TmPt₂Si (Pnma) | r²SCAN | unscreened Drude plasma frequency ħω_p: 3.05 eV | smallest principal Drude plasma energy ħω_p: 2.43 eV | energy of the lowest plasmon mode: 18.63 eV | total solar absorptance of an opaque surface: 50 % | light transmittance τ_v of a 10 nm layer: 24 % | hyperbolic spectral bandwidth Δ(ħω): 0.00 eV
NiCuAl₂ (Fm3̄m) | r²SCAN | unscreened Drude plasma frequency ħω_p: 7.26 eV | energy of the lowest plasmon mode: 17.32 eV | total solar absorptance of an opaque surface: 36 % | light transmittance τ_v of a 10 nm layer: 16 % | avg. Im ε_inter for λ from 800 to 2500 nm: 3.8